First-principles data

Within r²SCAN, uranium titanium silicide (U2Ti3Si4) [P21/c, #14] is found to have a bulk elastic modulus of 102 GPa.
ZrTe5 [Cm] was studied in r2SCAN+rVV10, where its bulk elastic modulus equals 22 GPa.
calcium manganese iridium germanide (CaMnIrGe2) [I-4m2, #119] was studied in r²SCAN, where its bulk elastic modulus equals 103 GPa.
manganese aluminum silicide (MnAlSi) [P4/nmm, #129] was studied in r²SCAN, where its bulk elastic modulus equals 135 GPa.
strontium nickel zinc germanide (Sr2NiZn3Ge4) [P-4m2, #115] was studied in r²SCAN, where its bulk elastic modulus equals 71 GPa.
Within r²SCAN, Sr4Ge3Si [Pmm2] is found to have a bulk elastic modulus of 43 GPa.
Within r²SCAN, manganese scandium aluminum sulfide (MnScAlS4) [Imma, #74] is found to have a bulk elastic modulus of 85 GPa.
intermetallic V3Mo2 [R-3m, #166] was studied in r²SCAN, where its bulk elastic modulus equals 225 GPa.